Simulation summary

r2SCAN predicts that the (010) facet of Ba₈IrPtAu₂ (space group P2/m) (top layer Ba₂Au, then Ba₂Ir) has an E_vac − E_F of 2.42 eV.